First-principles data

Ca3ZrTi2N6 (001) [Pmmn, orthorhombic]; DFT-r2SCAN; adsorption energy of whole CH4 in r2SCAN: -0.23 eV
LaIrGa (101) [Pnma, orthorhombic]; DFT-r2SCAN; adsorption energy of whole CH4 in r2SCAN: -0.18 eV
CdSiN2 [Pna21], (100) surface; DFT-r2SCAN; adsorption energy of whole CH4 in r2SCAN: -0.18 eV
Y3Sc2Sn3 [P63/mcm], (0001) surface; DFT-r2SCAN; adsorption energy of whole CH4 in r2SCAN: -0.33 eV
Sr2Ge (10-10) [P-62m, hexagonal]; DFT-r2SCAN; adsorption energy of whole CH4 in r2SCAN: -0.12 eV
ZnHfN2 (11-20) [P3m1, trigonal]; DFT-r2SCAN; adsorption energy of whole CH4 in r2SCAN: -0.19 eV
Rh3Bi4 (100) [C2/m, monoclinic]; DFT-r2SCAN; adsorption energy of whole CH4 in r2SCAN: -0.23 eV
Y2NiRu (110) [Fm-3m, cubic]; DFT-r2SCAN; adsorption energy of whole CH4 in r2SCAN: -0.13 eV